formula	space group	functional	remark	result
Li2BaSrSb2	P-3m1	DFT (PBEsol)	-	lowest zone-center optical phonon frequency (negative if imaginary) 65.83 cm^-1
ordered PtI0.5Br1.5	P1	r2SCAN meta-GGA	-	volume 31 A^3/atom
NbRu2Cu	P4/mmm	SOGGA	-	enthalpy of formation -0.1 eV per atom
SSb3Sc4	Cmmm	rMS-RPBEl	doubtful: it includes the strain energy of another functional's geometry	enthalpy of formation -1.1 eV per atom